2H-NbSe2 (#194) | r²SCAN+rVV10 | magnetic moment on the niobium atom: 0.52 μB
Cs3OsF7 (P4/mbm) | r2SCAN | magnetic moment on the osmium atom: 1.02 μB